* Si in Fd-3m, interstitial Mo at the 30° Shockley partial, Burgers vector 1/6⟨112⟩, line along ⟨110⟩, glide plane (111), core structure: glide set, with its core atoms paired along the line, one defect per 15.4 Å of line: HSE06 on r²SCAN geometries (remark: the same calculation in r2SCAN missed its lab check) binding energy to the dislocation (positive if they attract, charge 0) 0.08 eV, binding energy to the dislocation (positive if they attract, charge +1) 0.18 eV
* elementary step SiFI2* → SiI2* + F* on the Ni-terminated (100) surface of δ-Ni2Si (axes b < a < c): r²SCAN+rVV10//rev-vdW-DF2 (remark: not checked against measurements; a bond is so stretched that an adsorbate may be little more than its pieces) reaction energy (each species adsorbed separately) 0.71 eV
* atomic oxygen overlayer on the platinum (111) surface, 1.29 nm² cell: RPBE//rev-vdW-DF2 (remark: lies above a mixture of thinner and denser layers in rev-vdW-DF2) mean formation energy per adsorbate (12.4 per nm², against O2(g)) 0.02 eV, mean formation energy per adsorbate (13.2 per nm², against O2(g)) 0.11 eV
* TS2 of the aqueous YF2(H2O)-OY(OH)2(H2O) + F⁻ reaction (Y–O cleavage, cluster model of Y2O3), 3 further explicit waters, etchant at 1 mol/L, a path on which the metal first binds the new group; at this point: 2 H transfers: B3LYP-D4/C-PCM Y-O distance (bond to the leaving group) 2.440 Å, magnitude of the imaginary frequency 1081 cm-1
* SiO2(101) (α-cristobalite, single SiOH: 4.9 nm⁻²), surface O atom (bonded to H and Si, and to Zr of the adsorbate; 0.1 Å above the adsorbate-free surface's top heavy atom; one of 2 alike) beside intact adsorbed ZrF4, coverage 0.61 per nm²: r²SCAN on r²SCAN+rVV10 geometries Bader charge of O (ground state) -1.45 e, Bader charge of O (with the core hole, counting its charge) -0.90 e, range of the initial-state O 1s shifts over the like atoms (highest less lowest) 0.21 eV
* gaseous Mo(CO)3(CNMe), name: tricarbonyl(methyl isocyanide)molybdenum: ωB97X-D3(BJ) shortest Mo-C distance (center to ligand) 1.915 Å, longest Mo-C distance (center to ligand) 2.139 Å, smallest C-Mo-C angle 87 degrees, largest C-Mo-C angle 178 degrees
* fluorine replacing one silicon atom in the topmost atomic plane of the nickel/silicon-terminated (010) surface of NiSi, axes b < a < c, F relaxes off the site: RPBE on rescaled rev-vdW-DF2 geometries (remark: the same calculation in rev-vdW-DF2 missed its lab check on pure metals; metastable, as the impurity lies lower away from the site) substitution energy (F taken from gaseous HF minus ½ H2, Si returned to solid Si) 0.37 eV, segregation energy (from the like site 5.0 Å deep, negative if this site is favored) -2.58 eV
* the reaction Cu(acac)* + O* → Cu(CH3C(O)CHC(CH2)O)* + OH* on Cu(111), acac: acetylacetonate: r²SCAN+rVV10//rev-vdW-DF2 (remark: this method puts whole depositions too far uphill) reaction energy (each species adsorbed separately) -0.20 eV
* an isolated pair of neutral C and As atoms, lowest electronic state found, relative to the separate atoms: scalar-relativistic MP2 (remark: not checked against measurements) interaction energy (0.125 Å apart) 9441.7 eV, interaction energy (0.15 Å apart) 6803.7 eV, interaction energy (0.2 Å apart) 3868.5 eV, interaction energy (0.25 Å apart) 2430.4 eV, interaction energy (0.3 Å apart) 1650.2 eV, interaction energy (0.35 Å apart) 1161.7 eV
* amorphous indium gallium zinc oxide with an atomic ratio of In:Ga:Zn = 5:1:3, Ga atom (bonded to 4 O; 2.98 Å from the defect) at interstitial H (charge -1; as a hydroxyl; nearest metals Zn at 2.3 Å, Zn at 2.6 Å, Zn at 2.6 Å, In at 2.7 Å and Ga at 3.0 Å): LAK on r²SCAN geometries (remark: such values missed their lab check; a learned potential made the glass; it may ionize in a larger cell; metals trap two of the electrons, and in HSE06 such forms are almost never as stable as charge +1) quadrupole coupling C_Q of ⁷¹Ga -20.2 MHz
* indium gallium zinc oxide (ZnInGaO4) in R3m, F at an interstitial site, ordered model, charge -1, no free-carrier scattering, 1e20 defects/cm³: r²SCAN + T-matrix and Boltzmann transport (remark: this method missed its lab check on dopants that give free carriers; the defect's scattering is probably a little low; the real, disordered material conducts heat much less well) mean phonon-defect scattering rate (0.5 THz) 0.028 ns⁻¹, mean phonon-defect scattering rate (1 THz) 0.45 ns⁻¹, mean phonon-defect scattering rate (1.5 THz) 2.5 ns⁻¹, mean phonon-defect scattering rate (2 THz) 15 ns⁻¹, mean phonon-defect scattering rate (3 THz) 43 ns⁻¹, mean phonon-defect scattering rate (4 THz) 48 ns⁻¹
* Ta(CH3)F4(ads) → TaF4(ads) + CH3(ads) on Al3Ta(110) with Al termination: rev-vdW-DF2 (remark: this method puts whole depositions too far uphill) reaction energy (each species adsorbed separately) -0.13 eV
* gas-phase reaction Fe(CO)4(PEt3) → Fe(CO)4 + PEt3: a collision-limit estimate on ωB97M-V//PBE0-D3(BJ) (remark: not checked against measurements; unsure, as CCSD(T) disagrees; a ground state's spin is unsure) log10 of an upper bound on the high-pressure rate constant in s⁻¹ (200 °C) 0.1, log10 of an upper bound on the high-pressure rate constant in s⁻¹ (300 °C) 3.8, log10 of an upper bound on the high-pressure rate constant in s⁻¹ (400 °C) 6.4
* adlayer of ZrCp on Si-terminated ZrSi2(021) (axes c < a < b), 0.92 nm² cell: RPBE//rev-vdW-DF2 (remark: not checked against measurements) mean formation energy per adsorbate (1.1 per nm², against Zr(s), CH4(g) and H2(g)) 3.96 eV, mean formation energy per adsorbate (2.2 per nm², against Zr(s), CH4(g) and H2(g)) 4.33 eV, mean formation energy per adsorbate (3.3 per nm², against Zr(s), CH4(g) and H2(g)) 4.79 eV, mean formation energy per adsorbate (4.4 per nm², against Zr(s), CH4(g) and H2(g)) 5.34 eV
* amorphous In-Ga oxide (In:Ga = 1:1), Ga atom (neighbours O at 1.79, 1.85 and 1.87 Å; H at 1.65 Å; nearest metal Ga at 2.83 Å; 1.65 Å from the defect) at an O vacancy holding two H (charge +2; as one H on metal and a hydroxyl; the missing O was bonded to 1 In and 2 Ga; nearest metals In at 2.0 Å, Ga at 2.2 Å, Ga at 2.2 Å, Ga at 3.2 Å and In at 3.3 Å): HSE06 on r²SCAN geometries (remark: such values missed their lab check; a learned potential made the glass; the structure isn't a minimum in HSE06; the sign means little, as η is near 1) quadrupole coupling C_Q of ⁷¹Ga -25.5 MHz, field-gradient asymmetry η 0.95
* adsorbate-free Mo (110) facet, C atom (in C8H24N4Ta; bonded to 3 H and N; one of 8 alike) of the adsorbed product of the step Ta(NMe2)5 → Ta(NMe2)4* + NMe2*, coverage 0.89 per nm²: r²SCAN+rVV10 (remark: the product may have lower forms) shortest bond length C-H 1.09 Å, longest bond length C-H 1.10 Å, bond length C-N 1.45 Å, height above the adsorbate-free surface's top heavy atom 5.3 Å